Calculated properties

O16 Rh3 Sr8 Ta1 (I-4, #82)
functional: r²SCAN
Fermi-level density of states g(EF) in the presence of SOC: 0.26 per eV per atom

Fr1 Sb1 Te3 Zn1 (Cmcm, #63)
functional: r2SCAN+rVV10
Fermi-level density of states g(EF) in the presence of SOC: 0.03 per eV per atom

Ir1 Pd1 Sn4 (P4/mmm, #123)
functional: r²SCAN
Fermi-level density of states g(EF) in the presence of SOC: 0.31 per eV per atom

TaNbFe2B2 (Amm2)
functional: r²SCAN
Fermi-level density of states g(EF) in the presence of SOC: 0.31 per eV per atom
cohesive energy with SOC: 6.44 eV atom⁻¹

Ce6 S12 U1 (R-3, #148)
functional: r2SCAN+rVV10
Fermi-level density of states g(EF) in the presence of SOC: 1.06 per eV per atom

TlAg2PtBr8 (P-1)
functional: r2SCAN+rVV10
Fermi-level density of states g(EF) in the presence of SOC: 0.24 per eV per atom

Ir1 Si2 Y2 (C2/m, #12)
functional: r²SCAN
Fermi-level density of states g(EF) in the presence of SOC: 0.38 per eV per atom
cohesive energy with SOC: 5.81 eV atom⁻¹

Pd5 Sb1 Ti6 (Cmmm, #65)
functional: r²SCAN
Fermi-level density of states g(EF) in the presence of SOC: 0.74 per eV per atom

Ir1 Mn1 Zn4 (Cmcm, #63)
functional: r²SCAN
Fermi-level density of states g(EF) in the presence of SOC: 0.24 per eV per atom
cohesive energy with SOC: 2.82 eV atom⁻¹

Au1 Sr2 (Pnma, #62)
functional: r²SCAN
Fermi-level density of states g(EF) in the presence of SOC: 0.78 per eV per atom

Fe3 Li2 O8 Pt1 (R-3m, #166)
functional: r2SCAN+U
Fermi-level density of states g(EF) in the presence of SOC: 0.20 per eV per atom

Ho6 Ni2 Sn1 (Immm, #71)
functional: r²SCAN
Fermi-level density of states g(EF) in the presence of SOC: 0.82 per eV per atom